Simulation summary

compound  symmetry  case  theory  remark  result  observed
BaSi₆N₈O  Imm2, orthorhombic  at 6 GPa  HSE06+BSE  -  binding energy of the lowest Q = 0 exciton 0.603 eV; refractive index at λ = 589 nm from the Bethe–Salpeter equation 2.102  -
HfThCl8  I-4m2  +1% biaxial strain in the (110) plane  HSE06+BSE  doubtful  binding energy of the lowest Q = 0 exciton 0.840 eV; lowest bright exciton energy 4.148 eV; refractive index at λ = 589 nm from the Bethe–Salpeter equation 2.164  -
alpha-cristobalite-like CO₂  -  -  HSE06+BSE  -  binding energy of the lowest Q = 0 exciton 0.940 eV; lowest bright exciton energy 8.078 eV; refractive index at λ = 589 nm from the Bethe–Salpeter equation 1.827  CO2 (solid, Pa-3): refractive index = 1.41 (at 589 nm)
AlNbO₄  Cmmm, orthorhombic  -  HSE06+BSE  -  binding energy of the lowest Q = 0 exciton 0.564 eV  -
KLaO₂  P6₃/mmc, hexagonal  -  HSE06+BSE  doubtful  binding energy of the lowest Q = 0 exciton 0.787 eV; lowest bright exciton energy 4.514 eV; refractive index at λ = 589 nm from the Bethe–Salpeter equation 1.933  -
ScGaAl₂N₄  P3m1, trigonal  -  HSE06+BSE  -  binding energy of the lowest Q = 0 exciton 0.347 eV; lowest bright exciton energy 3.918 eV; refractive index at λ = 589 nm from the Bethe–Salpeter equation 2.420  -
Na₂HgCl₃I  P1, triclinic  lattice fixed to that of Ag₂HgCl₃I  HSE06+BSE  -  binding energy of the lowest Q = 0 exciton 1.355 eV; lowest bright exciton energy 2.580 eV  -
CsSrGaCl6  P312  -  HSE06+BSE  -  binding energy of the lowest Q = 0 exciton 1.990 eV; lowest bright exciton energy 3.685 eV; refractive index at λ = 589 nm from the Bethe–Salpeter equation 1.757  -
KZrF₅  Immm, orthorhombic  (001) biaxial strain, ε∥ = -1.5%, ε⊥ = 0  HSE06+BSE  -  binding energy of the lowest Q = 0 exciton 3.572 eV; lowest bright exciton energy 6.844 eV; refractive index at λ = 589 nm from the Bethe–Salpeter equation 1.455  -
zircon-type YVO₄  -  ε_biax = -3% in the (001) plane  HSE06+BSE  -  binding energy of the lowest Q = 0 exciton 0.929 eV; refractive index at λ = 589 nm from the Bethe–Salpeter equation 2.137  unstrained YVO4 (zircon type, I41/amd): refractive index = 1.98 (at 589 nm, synthetic)
Na₂BrF  P4/mmm, tetragonal  -  HSE06+BSE  -  binding energy of the lowest Q = 0 exciton 1.163 eV; lowest bright exciton energy 4.924 eV; refractive index at λ = 589 nm from the Bethe–Salpeter equation 1.693  -
thortveitite-type Sc2Ge2O7  C2/m  -  HSE06+BSE  -  binding energy of the lowest Q = 0 exciton 0.958 eV; lowest bright exciton energy 5.477 eV; refractive index at λ = 589 nm from the Bethe–Salpeter equation 1.986  refractive index = 1.847